Simulation summary

We ran PBEsol on r2SCAN+rVV10 geometries on an unsupported 6-cation-layer (010) slab cleaved from ferroelectric o-HfO$_2$ (Pca21) ([001] polar axis, added O coverage of 2 per 26 Å² on each face, bound as peroxide) (remark: not checked against measurements) and found that its specific surface energy (mean of both faces, relative to the crystal and free O2 at 0 K) is 2.0 J m-2, its relative energy (references: bulk monoclinic P21/c and free O$_2$, 0 K) is 598.2 meV per cation, its parent bulk phase energy with the monoclinic (P21/c) bulk set to zero is 60.0 meV per cation, its ΔE per O added as peroxide (from bare film + O$_2$, ΔE < 0 favourable) is 0.041 eV and its magnitude of the vacuum potential step across the slab is 1.16 eV.
When a free-standing (100) film of 6 cation layers cut from monoclinic (P21/c) Hf0.5Zr0.5O2 (Hf and Zr in alternate planes, at +3% biaxial strain, bare) is calculated with r2SCAN on r2SCAN+rVV10 geometries (remark: not checked against measurements), the specific surface energy (mean of both faces, relative to the equally strained crystal) is 1.7 J m-2, the energy above the unstrained bulk P21/c phase is 583.2 meV per cation, the energy of the corresponding bulk at the same strain with respect to unstrained monoclinic (P21/c) bulk is 62.8 meV per cation and the magnitude of the vacuum potential step across the slab is 0.00 eV.
When an unsupported 6-cation-layer (100) slab cleaved from ferroelectric o-ZrO$_2$ (Pca21) (polar c direction, ε$_∥$ = +3% (biaxial), both faces bare) is calculated with r2SCAN on r2SCAN+rVV10 geometries (remark: not checked against measurements; it may have no barrier to the lower form; only metastable), the specific surface energy (mean of both faces, relative to the equally strained crystal) is 1.6 J m-2, the energy above the unstrained bulk P21/c phase is 585.6 meV per cation and the magnitude of the vacuum potential step across the slab is 0.16 eV.
We ran r2SCAN+rVV10 on rescaled PBEsol geometries on a (501)-oriented surface of cubic NiAl (space group Pm$\bar{3}$m) (Al-terminated (100) vicinal, no reconstruction, 2nd-lowest-energy step termination at mid-range μ in PBEsol, lowest CN = 6 (Al), Al step excess of +0.5 atoms per period over bulk and terrace contributions) (remark: not checked against measurements; may include a rearrangement that the flat terrace's cell can't make) and found that its specific surface energy (chemical potentials midway between the pure elements' limits) is 2.5 J m-2.
When anatase TiO$_2$ (101) (bulk I41/amd, free-standing slab, 4 cation layers) (2×1 supercell, 4 H$_2$O adsorbed on each surface per 39 Å² cell) is calculated with one-shot HSE06 on r2SCAN+rVV10 orbitals and geometries (remark: the same calculation in r2SCAN+rVV10 missed its lab check), the specific surface energy (mean of both faces, relative to the crystal and free H2O at 0 K) is -0.5 J m-2 and the integral adsorption energy per H$_2$O, starting from the uncovered film (negative for exothermic uptake) is -0.664 eV.
We ran r2SCAN+rVV10//rev-vdW-DF2 on a (100)-oriented surface of orthorhombic PtSi (space group Pnma) (outer planes as cut: Si/Pt2/Si/Si at depths of 0.0/1.0/2.0/2.8 Å, axes: 5.7 × 3.6 × 6.0 Å) (remark: not checked against measurements) and found that its specific surface energy is 1.9 J m-2.